Calculated properties

| crystal | case | functional | remark | result |
|---|---|---|---|---|
| solid W(dmamp)2(NtBu)2 | P-1 molecular crystal with 2 formula units in the primitive unit cell | rev-vdW-DF2 | this method missed its lab check on differences between like compounds; probably too high, as the crystal has no thermal expansion or disorder | sublimation entropy at 298 K and 1 bar 254 J/(mol K) |
| α-cristobalite SiO2(101) with 4.9 OCH3 per nm² | reaction SiMe3(NMe2) → SiMe3* + NMe2* (opening one of the surface's Si-O bonds; SiMe3(NMe2) = (dimethylamino)trimethylsilane), 1.63 nm² cell | HSE06-D3(BJ)//r2SCAN+rVV10 | not checked against measurements | reaction energy (from the separated reactants to the adsorbed products, with the surface annealed) 2.06 eV |